First-principles data

formula  system  method  remark  result
α-cristobalite SiO2(101) terminated by 4.9 non-geminal single silanol groups per nm²  reaction O-Hf(C5H5)(NMe2)2* + MeOH → O-Hf(C5H5)(NMe2)(OMe)* + HNMe2 (co-reactant's ligand exchange; following O-H* + HfCp(NMe2)3 → O-Hf(C5H5)(NMe2)2* + HNMe2; the grafted Hf is bonded to one O of the surface), 1.63 nm² simulation cell  rev-vdW-DF2//r²SCAN+rVV10  r2SCAN+rVV10 missed its lab check on barriers; a higher saddle may lie on the way; a lower path may exist; the saddle covers only part of the step  activation barrier (from the adsorbed state) 0.52 eV; transition-state energy (relative to the separated reactants) -0.27 eV; reverse barrier (from the adsorbed products) 0.36 eV
otherwise hydrogen-covered silicon (001)-(2×1) surface  reaction SiH3Cl(g) → SiH3* + Cl* (dissociative adsorption) at the two atoms of one dimer (bare Si and bare Si), 2.36 nm² simulation cell  r²SCAN+rVV10  this method missed its lab check on barriers  activation barrier (from the adsorbed state) 0.17 eV; transition-state energy (relative to the separated reactants) -0.26 eV; reverse barrier 2.21 eV; overall barrier (largest rise from any state to a later one) 0.17 eV